Computed values

r2SCAN meta-GGA run on KNaCd2Bi2 (P-3m1) finished: density of states N(E) averaged over approximately E_F ± 0.4 eV = 0.096 states/eV per atom
HSE06 hybrid DFT run on CoPdMnNi (R3m, no. 160), 1 + 1 superlattice (remark: doubtful: it relaxed to a cell whose proportions differ from the given one's by over 8%) finished: density of states N(E) averaged over approximately E_F ± 0.4 eV = 0.263 states/eV per atom, spin polarization P close to the Fermi level = -11.65 %, maximum site-projected spin moment = 4.177 μ_B
OFR2 run on Ir4In3Pb3 (P2/m, no. 10), 1 + 1 superlattice finished: density of states N(E) averaged over approximately E_F ± 0.4 eV = 0.449 states/eV per atom
DFT (PBEsol) run on Mn2Rh2Co2AlGa (P-4m2, no. 115), 1 + 1 superlattice finished: density of states N(E) averaged over approximately E_F ± 0.4 eV = 0.603 states/eV per atom, spin polarization P close to the Fermi level = 68.93 %, maximum site-projected spin moment = 3.062 μ_B, magnetocrystalline anisotropy K per atom (K > 0 for an easy axis) = 0.002 meV/atom, K_u = 0.020 MJ/m³, orbital moment of the most magnetic element = 0.027 μ_B
optB86b-vdW run on ordered Ir2Si0.5Ge0.5 (Pmc2_1, no. 26), 1 + 1 superlattice finished: density of states N(E) averaged over approximately E_F ± 0.4 eV = 0.530 states/eV per atom
r2SCAN meta-GGA run on LuScCu2Si2 (P-6m2), 2 + 2 superlattice finished: density of states N(E) averaged over approximately E_F ± 0.4 eV = 0.364 states/eV per atom
DFT-LDA run on CdHgSe2 (R-3m) finished: density of states N(E) averaged over approximately E_F ± 0.4 eV = 0.423 states/eV per atom
r2SCAN meta-GGA run on AuIn2Sn2Sb (P2/c, no. 13), 2 + 2 superlattice finished: density of states N(E) averaged over approximately E_F ± 0.4 eV = 0.409 states/eV per atom
DFT-LDA run on VCoSi2 (P4/nmm, no. 129) finished: density of states N(E) averaged over approximately E_F ± 0.4 eV = 0.739 states/eV per atom
HSE06 hybrid DFT run on ordered Nb3Te0.5S0.5 (P-3, no. 147), 3 + 3 superlattice finished: density of states N(E) averaged over approximately E_F ± 0.4 eV = 0.437 states/eV per atom
PBEsol+SOC run on rock-salt HgTe (Fm-3m, no. 225) finished: density of states N(E) averaged over approximately E_F ± 0.4 eV = 0.554 states/eV per atom
r2SCAN meta-GGA run on LaScPd2InGa (P2/m, no. 10), 1 + 1 superlattice finished: density of states N(E) averaged over approximately E_F ± 0.4 eV = 0.647 states/eV per atom
r2SCAN meta-GGA run on Mg2Ag3Hg (P-3m1, no. 164) finished: density of states N(E) averaged over approximately E_F ± 0.4 eV = 0.251 states/eV per atom
DFT (PBEsol) run on TaNbCo (P4/mbm, no. 127), 1 + 1 superlattice finished: density of states N(E) averaged over approximately E_F ± 0.4 eV = 0.951 states/eV per atom, G_VRH = 76.48 GPa, VRH-averaged elastic modulus E = 206.3 GPa, Voigt-Reuss-Hill Poisson ratio ν_VRH = 0.349, aggregate compressional wave velocity V_P = 5.188 km/s, transverse acoustic velocity v_T in polycrystalline form = 2.501 km/s
r2SCAN+SOC run on PrTiGe (P4/nmm, no. 129) finished: density of states N(E) averaged over approximately E_F ± 0.4 eV = 1.447 states/eV per atom, maximum site-projected spin moment = 2.118 μ_B, maximum absolute local orbital moment = 0.570 μ_B
vdW-DF3-opt2 run on AgCuAuBr4 (I-4, no. 82) finished: density of states N(E) averaged over approximately E_F ± 0.4 eV = 0.828 states/eV per atom